At the TASK level, In_As near the HfO2/InAs(001) interface with In termination of the InAs (1.1 Å into the InAs from interface 2, the lower cation-terminated (001) face of InAs against HfO2, at a site bonded to 4 In) (remark: one site in one model; shallow levels aren't counted; includes a wider rearrangement of the stack) shows a stable defect charge at EF − EV = 0, with EV that of InAs of 4 e and a lowest-energy charge state with the Fermi level at the InAs CBM of -1 e.